Calculated properties

Ni4Sb3Sc3 [P3m1] by DFT-PBE -> ΔHf -0.7 eV/atom
B2Ca5Mg2Rh9 [P-6m2] by DFT-r2SCAN -> ΔHf -0.5 eV/atom
lead hafnium oxide [Pnma] by r2SCAN+rVV10 -> ΔHf -2.7 eV/atom
SrBi3O4Cl3 [I4mm] by HSE06+D3 -> ΔHf -1.7 eV/atom
SrMg2Bi2 [P-3m1] by HSEsol -> ΔHf -0.7 eV/atom
F7NaNiTi [Imma] by DFT-r2SCAN -> ΔHf -3.1 eV/atom
CdCeF6 [P2_1/m], without spin polarization by DFT-r2SCAN -> ΔHf -3.4 eV/atom
Al3Co2Cu3Ta4 [Amm2] by DFT-PBE -> ΔHf -0.3 eV/atom